Relaxed structures from a DFT study of Mn on Al's site in GaAl7N8 (Cm)

They can include metastable forms and reference structures, such as a clean host or a free molecule. Learned potentials proposed many of the starting structures, and made any amorphous part.

A periodic cell (Al27Ga4MnN32, charge +4), relaxed in r2SCAN with forces of up to 0.11 eV/Å left:
64
Lattice="-5.0094 -6.2314 -5.3961 5.0094 -6.2314 5.3961 -5.0098 -6.2314 5.3975" pbc="T T T"
Al -5.024 -7.873 -2.742
Al -7.516 -9.35 -1.795
N -4.386 -9.351 -1.83
N -4.255 -6.229 -1.803
Mn -2.511 -6.231 -1.799
Al -2.522 -9.419 -1.747
N -2.013 -6.23 -0.161
N -6.972 -9.354 0.016
Ga -5.027 -9.352 0.007
N -1.895 -9.357 0.007
N -1.895 -3.104 0.007
Al -7.546 -10.926 0.823
N -4.413 -10.933 0.936
Al -2.505 -10.92 0.913
N 0.613 -10.879 0.918
Al -2.531 -7.881 0.942
N -4.39 -7.761 0.918
N 0.593 -7.813 0.918
Al -2.532 -4.58 0.942
N 0.592 -4.647 0.917
N 0.613 -1.581 0.918
Al -4.908 -14.01 2.714
N -1.881 -14.017 2.713
Al -4.909 -10.913 2.713
N -1.882 -10.905 2.714
Al -0.015 -10.817 2.653
Al -5.006 -7.784 2.715
N -1.901 -7.785 2.69
Al -0.002 -7.77 2.705
N -1.9 -4.675 2.691
Al -0.001 -4.692 2.706
N -6.969 -13.896 2.782
N -6.97 -11.029 2.783
N -4.426 -15.568 3.594
N -4.363 -12.461 3.566
Al -2.463 -12.462 3.603
N -4.426 -9.356 3.594
Al -2.507 -9.34 3.601
N 0.623 -9.341 3.568
Al 2.487 -9.273 3.649
N -4.392 -6.23 3.561
Al -2.501 -6.23 3.586
N 0.598 -6.231 3.598
Al 2.496 -6.23 3.586
Al -5.001 -15.575 5.392
Ga -4.882 -12.462 5.393
N -1.889 -12.461 5.4
Al -5.001 -9.347 5.391
N -1.964 -9.337 5.412
Ga -0.018 -9.339 5.403
N -1.892 -6.229 5.396
Al 0.015 -6.23 5.393
N 3.041 -6.231 5.39
Ga 4.983 -6.23 5.38
Al -0.016 -12.462 5.494
Al -2.537 -7.764 6.218
Al -2.5 -14.024 6.305
Al -2.501 -10.899 6.305
N 0.619 -10.931 6.314
N 0.595 -7.759 6.332
Al 2.503 -7.772 6.31
N -1.897 -14.033 8.088
N -1.897 -10.891 8.088
Al 0.003 -10.908 8.111

A periodic cell (Al27Ga4MnN32, charge +4, atomic moments summing to 1.8 μB), relaxed in r2SCAN with forces of up to 0.19 eV/Å left:
64
Lattice="-5.0094 -6.2314 -5.3961 5.0094 -6.2314 5.3961 -5.0098 -6.2314 5.3975" pbc="T T T"
Al -5.003 -7.85 -2.719
N -4.389 -9.361 -1.828
Al -2.512 -9.385 -1.758
Al -7.508 -9.346 -1.798
N -4.296 -6.231 -1.805
Mn -2.505 -6.23 -1.801
N -2.017 -6.232 -0.105
Al -4.998 -12.462 0.007
N -6.976 -9.359 0.019
Ga -5.018 -9.357 0.004
N -1.9 -9.357 0.005
N -1.899 -3.103 0.006
Al -7.544 -10.927 0.854
N -4.412 -10.936 0.937
Al -2.496 -10.902 0.921
N 0.597 -10.878 0.913
Al -2.522 -7.86 0.917
N -4.398 -7.763 0.917
N 0.592 -7.809 0.916
N 0.592 -4.651 0.917
Al -2.521 -4.6 0.917
N 0.597 -1.583 0.913
Al -4.931 -14.008 2.722
N -1.874 -14.019 2.715
N -6.937 -13.921 2.746
N -6.94 -11.002 2.745
Al -4.93 -10.915 2.723
N -1.875 -10.904 2.715
Al 0.006 -10.842 2.678
Al -5.001 -7.8 2.707
N -1.91 -7.779 2.687
Al 0.004 -7.779 2.702
N -1.91 -4.681 2.688
Al 0.004 -4.681 2.702
N -4.417 -15.572 3.598
N -4.36 -12.461 3.569
Al -2.464 -12.461 3.602
N -4.418 -9.351 3.598
Al -2.5 -9.345 3.598
N 0.621 -9.331 3.568
Al 2.498 -9.306 3.639
N -4.415 -6.23 3.563
Al -2.495 -6.23 3.587
N 0.587 -6.23 3.603
Al 2.503 -6.23 3.581
Al -5.004 -15.574 5.39
Ga -4.926 -12.461 5.388
N -1.887 -12.461 5.402
Al -5.004 -9.348 5.391
N -1.966 -9.332 5.414
Ga -0.008 -9.335 5.4
N -1.906 -6.23 5.394
N 3.024 -6.23 5.396
Ga 4.994 -6.23 5.391
Al -0.004 -12.461 5.462
Al -2.5 -14.02 6.298
Al -2.501 -10.902 6.298
N 0.613 -10.929 6.314
Al -2.535 -7.765 6.25
N 0.598 -7.756 6.332
Al 2.514 -7.79 6.317
N -1.906 -14.033 8.092
N -1.906 -10.89 8.091
Al 0.008 -10.892 8.103

A periodic cell (Al27Ga4MnN32, charge +2, atomic moments summing to 1.9 μB), relaxed in r2SCAN:
64
Lattice="-5.0094 -6.2314 -5.3961 5.0094 -6.2314 5.3961 -5.0098 -6.2314 5.3975" pbc="T T T"
Al -5.004 -7.838 -2.72
Al -7.518 -9.35 -1.8
N -4.391 -9.356 -1.832
Al -2.516 -9.387 -1.759
N -4.331 -6.229 -1.801
Mn -2.503 -6.231 -1.799
N -1.975 -6.23 -0.076
N -6.971 -9.356 0.012
Ga -5.021 -9.354 0.006
N -1.901 -9.356 0.011
N -1.901 -3.105 0.01
Al -5.001 -6.231 0.059
Al -7.537 -10.926 0.857
N -4.405 -10.936 0.933
Al -2.501 -10.914 0.914
N 0.611 -10.875 0.916
N -4.397 -7.766 0.924
Al -2.526 -7.843 0.917
N 0.604 -7.814 0.917
Al -2.527 -4.617 0.917
N 0.603 -4.646 0.918
N 0.611 -1.585 0.917
N -6.932 -13.958 2.742
Al -4.949 -14.01 2.712
N -1.879 -14.018 2.714
N -6.932 -10.966 2.743
Al -4.949 -10.913 2.711
N -1.879 -10.905 2.714
Al 0.005 -10.853 2.676
Al -5.009 -7.787 2.709
N -1.902 -7.787 2.687
Al -0.002 -7.777 2.701
N -1.903 -4.675 2.687
Al -0.002 -4.683 2.701
N -4.422 -15.57 3.596
N -4.365 -12.462 3.564
Al -2.471 -12.461 3.603
N -4.423 -9.352 3.596
Al -2.509 -9.342 3.597
N 0.619 -9.336 3.565
Al 2.494 -9.304 3.637
N -4.392 -6.23 3.559
Al -2.498 -6.231 3.585
N 0.592 -6.23 3.596
Al 2.492 -6.23 3.593
Al -5.005 -15.576 5.397
Ga -4.947 -12.461 5.391
N -1.883 -12.461 5.4
Al -5.005 -9.346 5.398
N -1.962 -9.336 5.409
Ga -0.012 -9.338 5.403
N -1.9 -6.23 5.39
Al 0.01 -6.23 5.394
N 3.045 -6.23 5.394
Ga 4.99 -6.23 5.386
Al -2.501 -14.02 6.303
Al -2.502 -10.903 6.303
N 0.611 -10.927 6.321
Al -2.528 -7.766 6.253
N 0.605 -7.755 6.329
Al 2.509 -7.778 6.309
N -1.9 -14.028 8.095
N -1.901 -10.894 8.095
Al 0 -10.904 8.105

A periodic cell (Al27Ga4MnN32, atomic moments summing to 3.7 μB), relaxed in r2SCAN:
64
Lattice="-5.0094 -6.2314 -5.3961 5.0094 -6.2314 5.3961 -5.0098 -6.2314 5.3975" pbc="T T T"
Al -5.001 -7.809 -2.7
N -4.382 -9.351 -1.835
Al -2.486 -9.363 -1.802
N -4.441 -6.233 -1.776
Mn -2.511 -6.233 -1.781
Al -2.484 -3.098 -1.801
N -6.909 -12.461 0.002
Al -5.002 -12.461 0.003
N -6.967 -9.332 -0.012
Ga -5.017 -9.348 0
N -1.9 -9.347 0.005
Al -5.009 -6.231 0.038
Ga -0.007 -6.23 0.005
N -1.9 -3.112 0.006
N -1.972 -6.228 0.1
Al -7.508 -10.897 0.889
N -4.386 -10.934 0.917
Al -2.495 -10.904 0.902
N 0.615 -10.872 0.92
N -4.403 -7.765 0.933
Al -2.513 -7.812 0.93
N 0.61 -7.817 0.923
Al -2.513 -4.646 0.93
N 0.611 -4.643 0.923
N 0.614 -1.589 0.919
N -6.89 -14.102 2.646
N -6.886 -10.82 2.647
Al -5.007 -14.029 2.689
N -1.893 -14.016 2.7
Al -5.007 -10.893 2.69
N -1.892 -10.907 2.701
Al 0.01 -10.884 2.696
Al -5.011 -7.786 2.711
N -1.896 -7.801 2.717
Al 0.002 -7.788 2.704
N -1.897 -4.658 2.717
Al 0.001 -4.673 2.704
N -4.415 -15.576 3.598
Al -2.512 -15.569 3.594
N -4.404 -12.462 3.556
Al -2.498 -12.462 3.598
Al -2.511 -9.354 3.594
N -4.413 -9.346 3.598
N 0.629 -9.342 3.562
N -4.38 -6.23 3.562
Al -2.485 -6.229 3.597
N 0.589 -6.231 3.598
Al 2.493 -6.23 3.595
Al -5.003 -15.574 5.399
N -1.904 -12.461 5.399
N -1.957 -9.359 5.384
Al -5.003 -9.349 5.398
Ga -0.007 -9.344 5.396
N 3.056 -6.229 5.393
Ga 5.007 -6.23 5.394
Al -2.502 -14.014 6.305
Al -2.502 -10.908 6.305
N 0.606 -10.927 6.329
Al -2.5 -7.794 6.284
N 0.622 -7.757 6.313
Al 2.514 -7.786 6.298
N -1.899 -13.999 8.099
N -1.899 -10.923 8.099
Al -0.002 -10.906 8.107

A periodic cell (Al27Ga4MnN32, charge -2, atomic moments summing to 3.9 μB), relaxed in r2SCAN:
64
Lattice="-5.0094 -6.2314 -5.3961 5.0094 -6.2314 5.3961 -5.0098 -6.2314 5.3975" pbc="T T T"
Ga -5.004 -6.23 -5.383
Al -5.024 -7.783 -2.691
Mn -2.583 -6.23 -2.048
Al -7.514 -9.363 -1.782
Al -2.479 -9.362 -1.797
N -4.385 -9.348 -1.834
N -4.656 -6.23 -1.771
Al -2.479 -3.099 -1.795
N -1.95 -12.461 0.005
N -6.981 -9.371 0.013
Ga -5.037 -9.357 0.01
N -1.903 -9.347 0.007
Ga -0.037 -6.23 -0.013
N -1.902 -3.113 0.008
N -1.934 -6.23 0.105
N -4.367 -10.939 0.907
Al -2.489 -10.893 0.908
N 0.57 -10.852 0.915
N -4.406 -7.764 0.934
Al -2.502 -7.779 0.896
N 0.617 -7.823 0.924
Al -2.502 -4.681 0.896
N 0.617 -4.638 0.924
N 0.571 -1.608 0.914
Al -7.537 -11.011 0.985
N -6.789 -14.214 2.65
Al -4.972 -14.035 2.7
N -1.924 -14.047 2.703
Al -4.973 -10.888 2.701
N -1.925 -10.877 2.703
Al -0.015 -10.909 2.706
N -6.79 -10.708 2.65
Al -5.007 -7.79 2.712
N -1.892 -7.802 2.702
Al 0.002 -7.793 2.695
N -1.892 -4.657 2.701
Al 0.002 -4.667 2.696
N -4.39 -15.597 3.611
N -4.355 -12.462 3.557
Al -2.446 -12.462 3.613
N -4.389 -9.326 3.61
Al -2.505 -9.329 3.614
N 0.624 -9.344 3.562
N -4.373 -6.231 3.563
Al -2.47 -6.229 3.577
N 0.606 -6.23 3.582
Al 2.501 -6.23 3.599
N -1.85 -6.23 5.331
Al -5.007 -15.566 5.395
N -1.93 -12.462 5.442
Al -0.017 -12.461 5.419
Al -5.005 -9.357 5.395
N -1.971 -9.32 5.409
Ga -0.027 -9.335 5.405
Al 0.024 -6.23 5.387
Al -2.506 -14.036 6.317
Al -2.505 -10.886 6.316
N 0.603 -10.927 6.332
N 0.642 -7.753 6.303
Al 2.52 -7.798 6.304
Al -2.527 -7.681 6.381
N -1.894 -13.988 8.113
N -1.894 -10.936 8.113
Al 0.002 -10.902 8.109

A periodic cell (Al27Ga4MnN32, charge -4, atomic moments summing to 2.4 μB), relaxed in r2SCAN with forces of up to 0.15 eV/Å left:
64
Lattice="-5.0094 -6.2314 -5.3961 5.0094 -6.2314 5.3961 -5.0098 -6.2314 5.3975" pbc="T T T"
Al -4.952 -7.826 -2.712
N -4.389 -9.377 -1.804
Al -2.5 -9.348 -1.789
N -4.813 -6.23 -1.829
Al -2.5 -3.112 -1.789
Mn -1.899 -6.231 -1.668
N -1.966 -12.462 0.029
Ga -0.016 -12.462 0.011
Ga -5.058 -9.385 0.031
N -1.923 -9.353 0.019
N -6.997 -9.321 -0.029
Al -0.014 -9.271 -0.006
Al -4.695 -6.23 0.04
Al -0.013 -3.189 -0.006
N -1.923 -3.107 0.019
Al -5.035 -12.461 0.059
N -2.596 -6.23 0.167
N -4.403 -10.95 0.935
Al -7.531 -10.879 0.893
Al -2.524 -10.899 0.94
N 0.602 -10.849 0.876
Al -2.577 -7.839 0.95
Al -2.577 -4.622 0.95
N 0.602 -1.611 0.877
N -4.465 -7.876 1.007
N 0.632 -7.796 0.959
N 0.632 -4.664 0.959
N -6.929 -14.205 2.585
N -1.815 -14.132 2.644
N -1.815 -10.791 2.644
N -6.929 -10.718 2.585
Al 0.057 -10.866 2.684
Al -5.056 -7.83 2.743
N -1.906 -7.793 2.732
Al -0.005 -7.778 2.706
N -1.906 -4.667 2.731
Al -0.006 -4.683 2.707
Al -5.028 -13.85 2.793
Al -5.028 -11.073 2.793
N -3.861 -12.462 3.48
N -4.425 -15.551 3.612
Al -2.537 -15.549 3.583
Al -2.019 -12.462 3.623
N -4.424 -9.371 3.612
Al -2.537 -9.374 3.583
N 0.621 -9.315 3.592
N -4.409 -6.23 3.557
Al -2.511 -6.23 3.587
N 0.562 -6.23 3.638
Al 2.465 -6.23 3.634
Ga -4.979 -12.461 5.116
N -1.987 -9.371 5.367
Ga -0.049 -9.306 5.427
N -1.934 -6.23 5.388
N -1.757 -12.462 5.523
Al -2.48 -13.978 6.316
Al -2.48 -10.946 6.316
Al -2.522 -7.812 6.289
Al 2.486 -7.793 6.336
N 0.606 -7.742 6.331
N 0.544 -10.815 6.403
Al -0.047 -10.861 8.139
N -1.93 -13.987 8.152
N -1.93 -10.937 8.153

A periodic cell (Al27Ga4MnN32, charge -3, atomic moments summing to 3.1 μB), relaxed in r2SCAN with forces of up to 0.20 eV/Å left:
64
Lattice="-5.0094 -6.2314 -5.3961 5.0094 -6.2314 5.3961 -5.0098 -6.2314 5.3975" pbc="T T T"
Al -4.849 -7.739 -2.664
Mn -2.73 -6.472 -2.075
Al -7.463 -9.355 -1.783
N -4.418 -9.411 -1.812
Al -2.507 -9.277 -1.82
Al -2.486 -3.131 -1.802
N -4.747 -6.123 -1.72
Ga 0.001 -12.458 0.007
N -1.95 -12.446 -0.002
N -6.986 -9.374 0.032
Ga -5.047 -9.367 0.015
N -1.907 -9.339 -0.005
Ga -0.044 -6.234 -0.04
N -1.911 -3.13 -0.001
N -1.942 -6.234 0.085
N -4.378 -10.948 0.916
Al -2.502 -10.882 0.899
N 0.564 -10.845 0.913
N -4.418 -7.758 0.937
Al -2.514 -7.776 0.881
N 0.606 -7.821 0.921
Al -2.512 -4.69 0.886
N 0.605 -4.643 0.918
N 0.532 -1.62 0.852
Al -7.546 -11.035 1.009
N -6.633 -14.228 2.62
Al -4.858 -14.027 2.692
N -1.859 -14.043 2.705
Al -5 -10.917 2.706
Al -0.031 -10.86 2.706
N -6.824 -10.777 2.677
N -1.933 -10.846 2.685
Al -5.016 -7.791 2.716
N -1.908 -7.797 2.698
Al -0.012 -7.786 2.689
N -1.9 -4.671 2.691
Al -0.013 -4.686 2.691
N -4.338 -15.599 3.621
N -4.294 -12.452 3.563
Al -2.367 -12.453 3.613
N -4.409 -9.34 3.594
Al -2.524 -9.325 3.616
N 0.618 -9.315 3.562
N -4.384 -6.221 3.553
Al -2.482 -6.228 3.581
N 0.602 -6.241 3.575
Al 2.496 -6.219 3.597
N -1.852 -6.234 5.33
Al -5.006 -15.561 5.381
Al -5.024 -9.37 5.377
N -1.982 -9.315 5.411
Ga -0.033 -9.319 5.411
Al 0.026 -6.238 5.386
N -1.943 -12.458 5.474
Al -0.038 -12.435 5.451
Al -2.516 -14.039 6.325
Al -2.517 -10.876 6.327
Al 2.578 -7.798 6.308
N 0.7 -7.748 6.282
N 0.598 -10.908 6.351
Al -2.561 -7.655 6.438
N -1.902 -13.996 8.123
N -1.905 -10.91 8.123
Al -0.004 -10.877 8.121

A periodic cell (Al27Ga4MnN32, charge -1, atomic moments summing to 4.5 μB), relaxed in r2SCAN:
64
Lattice="-5.0094 -6.2314 -5.3961 5.0094 -6.2314 5.3961 -5.0098 -6.2314 5.3975" pbc="T T T"
Ga -5.008 -6.23 -5.392
Al -5.028 -7.791 -2.694
Al -2.479 -9.352 -1.808
N -4.381 -9.344 -1.838
N -4.606 -6.23 -1.796
Mn -2.531 -6.23 -1.811
Al -2.479 -3.108 -1.808
N -6.912 -12.461 0.006
Al -5.006 -12.461 0.004
N -6.963 -9.326 -0.017
Ga -5.014 -9.341 -0.002
N -1.899 -9.345 0.005
Ga -0.002 -6.23 0.008
N -1.899 -3.115 0.005
N -1.908 -6.23 0.151
Al -7.504 -10.889 0.902
N -4.385 -10.935 0.907
Al -2.502 -10.898 0.897
N 0.613 -10.871 0.922
N -4.398 -7.757 0.931
Al -2.497 -7.791 0.924
N 0.622 -7.829 0.932
Al -2.497 -4.67 0.924
N 0.622 -4.631 0.932
N 0.613 -1.589 0.922
N -6.848 -14.151 2.622
N -6.848 -10.772 2.622
Al -5 -14.028 2.695
N -1.922 -14.036 2.687
Al -5 -10.896 2.695
N -1.922 -10.887 2.687
Al -0.018 -10.9 2.702
Al -5.008 -7.785 2.708
N -1.894 -7.802 2.726
Al 0.002 -7.794 2.705
N -1.894 -4.658 2.726
Al 0.002 -4.667 2.705
N -4.409 -15.587 3.605
Al -2.517 -15.572 3.593
N -4.376 -12.462 3.558
Al -2.467 -12.461 3.597
Al -2.516 -9.35 3.593
N -4.409 -9.336 3.605
N 0.628 -9.348 3.558
N -4.378 -6.23 3.564
Al -2.481 -6.23 3.6
N 0.589 -6.23 3.597
Al 2.495 -6.23 3.598
Al -5.002 -15.574 5.401
N -1.924 -12.462 5.42
Al -0.014 -12.462 5.405
N -1.954 -9.365 5.379
Ga -0.004 -9.351 5.394
Al -5.002 -9.349 5.401
N 3.058 -6.23 5.396
Al -2.502 -14.017 6.313
Al -2.502 -10.906 6.312
N 0.611 -10.935 6.327
Al -2.495 -7.802 6.298
N 0.624 -7.757 6.303
Al 2.507 -7.794 6.293
N -1.896 -13.994 8.107
N -1.896 -10.929 8.106
Al 0.001 -10.906 8.105

A periodic cell (Al27Ga4MnN32, charge +1, atomic moments summing to 2.8 μB), relaxed in r2SCAN with forces of up to 0.12 eV/Å left:
64
Lattice="-5.0094 -6.2314 -5.3961 5.0094 -6.2314 5.3961 -5.0098 -6.2314 5.3975" pbc="T T T"
Al -5.001 -7.815 -2.709
Al -2.5 -9.36 -1.782
N -4.384 -9.346 -1.834
N -4.373 -6.23 -1.777
Mn -2.481 -6.23 -1.779
N -6.969 -9.343 0.001
Ga -5.018 -9.348 0.003
N -1.902 -9.341 0.006
Al -4.997 -6.23 0.048
N -1.902 -3.118 0.007
N -1.992 -6.23 0.05
Al -7.524 -10.916 0.86
N -4.393 -10.935 0.921
Al -2.496 -10.906 0.901
N 0.611 -10.874 0.916
N -4.401 -7.767 0.934
Al -2.52 -7.822 0.939
N 0.608 -7.814 0.921
Al -2.52 -4.638 0.939
N 0.608 -4.646 0.922
N 0.611 -1.587 0.916
N -6.913 -13.996 2.668
Al -4.979 -14.01 2.693
N -1.887 -14.012 2.704
N -6.913 -10.927 2.668
Al -4.979 -10.914 2.694
N -1.887 -10.911 2.704
Al 0.008 -10.877 2.687
Al -5.01 -7.791 2.71
N -1.899 -7.8 2.714
Al 0.001 -7.786 2.703
N -1.899 -4.659 2.714
Al 0.001 -4.674 2.703
N -4.425 -15.565 3.595
Al -2.512 -15.568 3.598
N -4.387 -12.462 3.566
Al -2.486 -12.461 3.606
N -4.425 -9.358 3.595
Al -2.512 -9.355 3.597
N 0.626 -9.346 3.562
Al 2.509 -9.331 3.615
N -4.388 -6.23 3.557
Al -2.491 -6.23 3.588
N 0.591 -6.23 3.594
Al 2.491 -6.23 3.592
Al -5.005 -15.571 5.4
Ga -4.999 -12.462 5.404
N -1.888 -12.462 5.403
Al -5.005 -9.353 5.399
N -1.96 -9.349 5.397
Ga -0.008 -9.344 5.399
N -1.897 -6.23 5.384
Al 0.011 -6.23 5.393
N 3.053 -6.23 5.39
Ga 5 -6.23 5.387
Al -2.502 -14.016 6.304
Al -2.502 -10.907 6.304
N 0.608 -10.925 6.33
Al -2.515 -7.776 6.256
N 0.617 -7.756 6.317
Al 2.513 -7.785 6.297
N -1.899 -14.023 8.099
N -1.9 -10.899 8.099
Al -0.001 -10.9 8.107

A periodic cell (Al27Ga4MnN32, charge +3, atomic moments summing to 1.2 μB), relaxed in r2SCAN:
64
Lattice="-5.0094 -6.2314 -5.3961 5.0094 -6.2314 5.3961 -5.0098 -6.2314 5.3975" pbc="T T T"
Al -5.002 -7.834 -2.711
N -4.388 -9.356 -1.826
Al -2.51 -9.383 -1.758
Al -7.511 -9.347 -1.796
N -4.32 -6.231 -1.798
Mn -2.497 -6.23 -1.795
N -1.993 -6.233 -0.075
N -6.911 -12.463 0.003
Al -4.997 -12.463 0.007
N -1.973 -12.461 0.005
N -6.973 -9.357 0.018
Ga -5.019 -9.353 0.008
N -1.9 -9.355 0.012
N -1.898 -3.105 0.013
Al -5.003 -6.23 0.058
Al -7.533 -10.925 0.867
N -4.408 -10.937 0.937
Al -2.496 -10.905 0.923
N 0.606 -10.877 0.922
N -4.397 -7.764 0.925
Al -2.518 -7.846 0.92
N 0.601 -7.815 0.922
Al -2.516 -4.616 0.919
N 0.604 -4.647 0.922
N 0.609 -1.585 0.921
N -6.928 -13.952 2.748
Al -4.946 -14.012 2.72
N -1.876 -14.019 2.718
N -6.933 -10.972 2.745
Al -4.946 -10.913 2.721
N -1.879 -10.905 2.718
Al 0.005 -10.858 2.686
Al -5 -7.796 2.71
N -1.904 -7.783 2.693
Al 0.007 -7.781 2.707
N -1.904 -4.679 2.692
Al 0.007 -4.681 2.707
N -4.417 -15.574 3.602
N -4.367 -12.462 3.57
Al -2.469 -12.463 3.605
N -4.417 -9.351 3.601
Al -2.502 -9.346 3.602
N 0.623 -9.338 3.569
Al 2.501 -9.309 3.64
N -4.401 -6.231 3.566
Al -2.488 -6.231 3.596
N 0.593 -6.231 3.604
Al 2.504 -6.231 3.592
Al -5.001 -15.578 5.398
Ga -4.936 -12.461 5.396
N -1.884 -12.462 5.403
Al -5.001 -9.347 5.398
N -1.96 -9.335 5.415
Ga -0.007 -9.34 5.405
Ga 4.999 -6.232 5.397
Al -2.494 -14.019 6.303
Al -2.493 -10.904 6.304
N 0.615 -10.93 6.321
Al -2.521 -7.769 6.266
N 0.604 -7.757 6.333
Al 2.515 -7.787 6.32
N -1.902 -14.03 8.097
N -1.901 -10.894 8.099
Al 0.01 -10.898 8.106

A periodic cell (Al27Ga4MnN32, charge +3, atomic moments summing to 2.7 μB), relaxed in r2SCAN:
64
Lattice="-5.0094 -6.2314 -5.3961 5.0094 -6.2314 5.3961 -5.0098 -6.2314 5.3975" pbc="T T T"
Al -5.005 -7.833 -2.715
N -4.395 -9.355 -1.83
Al -2.512 -9.382 -1.759
N -4.326 -6.23 -1.801
Mn -2.501 -6.23 -1.801
N -1.978 -6.23 -0.074
Al -4.997 -12.461 0.002
N -6.976 -9.358 0.016
Ga -5.018 -9.353 0.005
N -1.902 -9.353 0.009
N -1.902 -3.107 0.009
Al -5.001 -6.23 0.054
Al -7.535 -10.926 0.864
N -4.409 -10.935 0.93
Al -2.498 -10.903 0.919
N 0.603 -10.876 0.915
N -4.399 -7.766 0.922
Al -2.521 -7.84 0.912
N 0.603 -7.814 0.918
Al -2.521 -4.621 0.912
N 0.603 -4.646 0.918
N 0.602 -1.584 0.915
N -6.935 -13.958 2.741
Al -4.949 -14.007 2.714
N -1.881 -14.019 2.713
N -6.935 -10.966 2.742
Al -4.95 -10.916 2.714
N -1.881 -10.904 2.713
Al 0.004 -10.859 2.681
Al -5.002 -7.796 2.704
N -1.909 -7.782 2.689
Al 0.006 -7.781 2.698
N -1.909 -4.677 2.689
Al 0.006 -4.68 2.698
N -4.422 -15.571 3.596
Al -2.505 -15.576 3.597
N -4.368 -12.462 3.565
Al -2.473 -12.461 3.603
N -4.422 -9.352 3.596
Al -2.505 -9.346 3.597
N 0.615 -9.336 3.566
Al 2.497 -9.31 3.637
N -4.405 -6.23 3.563
Al -2.488 -6.23 3.588
N 0.589 -6.23 3.6
Al 2.504 -6.23 3.584
Al -5.003 -15.574 5.395
Ga -4.948 -12.462 5.39
N -1.883 -12.461 5.399
Al -5.003 -9.35 5.394
N -1.967 -9.334 5.412
Ga -0.009 -9.339 5.402
N -1.905 -6.23 5.393
N 3.033 -6.23 5.396
Ga 5 -6.23 5.39
Al -2.499 -14.016 6.299
Al -2.499 -10.907 6.299
N 0.61 -10.926 6.319
Al -2.526 -7.765 6.26
N 0.6 -7.757 6.326
Al 2.511 -7.788 6.315
N -1.904 -14.03 8.096
N -1.905 -10.893 8.096
Al 0.007 -10.896 8.1

A periodic cell (Al27Ga4MnN32, charge +4), relaxed in r2SCAN with forces of up to 0.11 eV/Å left:
64
Lattice="-5.0094 -6.2314 -5.3961 5.0094 -6.2314 5.3961 -5.0098 -6.2314 5.3975" pbc="T T T"
Al -5.029 -7.795 -2.684
Al -2.486 -9.364 -1.797
N -4.401 -9.345 -1.826
Al -2.548 -6.317 -1.771
N -4.417 -6.238 -1.801
Al -4.908 -12.45 0.008
N -1.941 -12.459 0.01
N -1.883 -9.35 0.013
Ga -4.888 -9.348 0.005
N -1.955 -6.226 -0.012
N -1.904 -3.121 -0.008
N -6.971 -12.342 0.077
N -7.017 -9.473 0.082
Mn -7.507 -10.9 0.913
N -4.371 -10.93 0.919
Al -2.475 -10.9 0.913
N 0.789 -10.879 0.922
N -4.404 -7.762 0.921
Al -2.492 -7.786 0.913
N 0.615 -7.821 0.928
Al -2.515 -4.668 0.892
N 0.62 -4.645 0.925
N 0.608 -1.59 0.931
N -6.963 -10.902 2.559
N -6.902 -14.026 2.706
Al -5.004 -14.011 2.696
N -1.912 -14.034 2.719
Al -4.906 -10.902 2.688
N -1.882 -10.901 2.699
Al -5.005 -7.794 2.699
N -1.906 -7.781 2.716
Al -0.012 -7.786 2.711
N -1.89 -4.67 2.696
Al 0.008 -4.674 2.697
Al -0.015 -10.907 2.801
Al -2.543 -15.597 3.512
Al -2.516 -6.213 3.522
N -4.414 -15.582 3.597
N -4.404 -12.454 3.554
Al -2.493 -12.468 3.598
N -4.435 -9.353 3.59
Al -2.514 -9.338 3.592
N 0.627 -9.344 3.555
Al 2.489 -9.259 3.632
N -4.384 -6.223 3.562
N 0.577 -6.232 3.608
Al 2.493 -6.208 3.595
Al -5.024 -15.499 5.349
Ga -5.045 -6.334 5.338
N -1.904 -12.479 5.391
Al 0.001 -12.458 5.41
Ga -5.014 -12.441 5.391
Al -5.009 -9.371 5.394
Ga -0.008 -9.351 5.41
N -1.958 -9.329 5.385
Al -2.502 -10.906 6.298
N 0.605 -10.934 6.319
N 0.602 -7.752 6.312
Al 2.506 -7.801 6.311
Al -2.53 -13.944 6.357
Al -2.533 -7.849 6.354
N -1.892 -14.003 8.104
N -1.908 -10.906 8.094
Al -0.017 -10.904 8.087

A periodic cell (Al27Ga4MnN32, charge +4, atomic moments summing to 1.8 μB), relaxed in r2SCAN:
64
Lattice="-5.0094 -6.2314 -5.3961 5.0094 -6.2314 5.3961 -5.0098 -6.2314 5.3975" pbc="T T T"
Al -5.021 -7.794 -2.684
Al -2.485 -9.356 -1.79
N -4.402 -9.348 -1.829
Al -2.541 -6.289 -1.794
N -4.419 -6.239 -1.796
N -1.94 -12.459 0.01
Al -4.931 -12.444 0.005
Ga -4.922 -9.354 0.002
N -1.882 -9.35 0.013
Al -5.007 -6.241 0.004
N -1.966 -6.222 -0.014
N -1.908 -3.124 -0.013
N -6.957 -12.38 0.064
N -7.015 -9.431 0.067
Mn -7.508 -10.905 0.911
N -4.373 -10.93 0.919
Al -2.48 -10.899 0.914
N 0.742 -10.881 0.928
N -4.405 -7.768 0.918
Al -2.491 -7.793 0.913
N 0.605 -7.817 0.93
Al -2.503 -4.663 0.893
N 0.606 -4.644 0.92
N 0.603 -1.591 0.929
N -6.928 -10.907 2.597
N -6.905 -14.024 2.709
Al -5.002 -14.011 2.699
N -1.912 -14.034 2.714
Al -4.933 -10.901 2.686
N -1.878 -10.901 2.701
Al -5.002 -7.794 2.699
N -1.907 -7.78 2.716
Al -0.007 -7.783 2.716
N -1.904 -4.669 2.69
Al 0.009 -4.674 2.701
Al 0.005 -10.904 2.772
Al -2.53 -15.595 3.538
Al -2.508 -6.213 3.542
N -4.415 -15.581 3.594
N -4.398 -12.455 3.559
Al -2.484 -12.465 3.597
N -4.423 -9.351 3.593
Al -2.505 -9.342 3.587
N 0.617 -9.34 3.568
Al 2.493 -9.285 3.613
N -4.388 -6.226 3.558
N 0.58 -6.227 3.605
Al 2.497 -6.22 3.6
Al -5.014 -15.524 5.36
Ga -5.006 -12.451 5.385
N -1.909 -12.479 5.399
Al -5.005 -9.356 5.386
N -1.971 -9.334 5.399
Ga 0.001 -9.34 5.402
Ga -5.029 -6.301 5.351
Al -2.524 -13.972 6.348
Al -2.494 -10.917 6.302
N 0.591 -10.935 6.314
N 0.599 -7.75 6.313
Al 2.513 -7.798 6.305
Al -2.527 -7.819 6.35
N -1.897 -14.009 8.105
N -1.915 -10.907 8.097
Al -0.008 -10.904 8.094
